Task: estimate the MGGAC result for rhombohedral Ir₄Bi₃AsS₄ (R3).
Answer: harmonic mean of the directional hole effective masses 0.443 m_e

Q: What does r²SCAN+rVV10 give for the (010) orthorhombic BeGeN₂ surface (Pna2₁) (film thickness 5.9 Å)?
A: The surface energy σ is 2.32 J m⁻².

Q: What does r²SCAN give for the (100) orthorhombic UBC surface (Cmcm) (film thickness 5.4 Å)?
A: The computed energy band gap is 0.00 eV.

Q: What does DFT-LDA give for rhombohedral IrCo (R3m) (remark: not the ground state; doubtful: it includes the strain energy of another functional's geometry)?
A: The ΔEf is 0.07 eV per atom.

Q: What does r²SCAN give for triclinic HfNbTaTiC₄ (P1̄)?
A: The ΔEf is -0.94 eV per atom.

Q: What does TM give for a 2D slab of monoclinic TaGaOCl₄ (C2) (number of layers: 1)?
A: The IP is 6.92 eV.

Q: What does HSE give for the (11-20) surface of Hf4InC2As (P-6m2) (6.7 Å film) (remark: doubtful: it includes the strain energy of another functional's geometry)?
A: The surface energy σ is 2.23 J m⁻².

Q: What does r²SCAN+D3(BJ) give for the (112̄0) hexagonal RhAl₃ surface (P6₃/mmc) (film thickness 4.3 Å)?
A: The surface energy σ is 1.71 J m⁻².

Q: What does SevenNet-0 (machine-learned potential) give for the Au_Al defect in TiSi2-type RuAl₂ (1/16 substitution)?
A: The substitutional energy is 0.64 eV.

Q: What does r²SCAN+SOC give for the (101̄0) hexagonal Pt₂Pd₇ surface (P6̄2m) (film thickness 13.1 Å)?
A: The computed energy band gap is 0.00 eV.

Task: estimate the r²SCAN result for the (100) orthorhombic LiO₃ surface (Imm2) (film thickness 8.2 Å).
Answer: WF 5.44 eV

Task: estimate the r²SCAN+rVV10 result for the (010) orthorhombic MgNiSi surface (Pnma) (film thickness 9.9 Å).
Answer: D(E) averaged from about 0.2 eV below to about 0.2 eV above EF 0.403 states/eV per atom

Q: What does HSE give for a (100) surface slab of YFe₄Ge₂ (thickness ≈ 7 Å, Sn substituted for the outermost Ge)?
A: The net magnetization is 1.60 Bohr magnetons per atom.

Task: estimate the HSE result for S substituting for O in RaSrNiWO6 (F-43m) (1 in 24) (remark: not the ground state; doubtful: it includes the strain energy of another functional's geometry).
Answer: substitutional energy 3.68 eV

Q: What does HSE give for Ga5N3Se3 (Pmm2)?
A: The D(E) averaged from about 0.4 eV below to about 0.4 eV above EF is 0.036 states/eV per atom.

Q: What does HSE give for a neutral Mg vacancy (6-fold site) in Mg4TiSiO8 (C2/m) (28-atom cell)?
A: The computed widest band gap in the vicinity of the Fermi level is 2.143 eV, the computed energy of the lowest unoccupied state relative to the highest occupied state is 0.934 eV, the total magnetization of the cell is 2 Bohr magnetons and the largest atomic spin magnetic moment is 0.599 Bohr magnetons.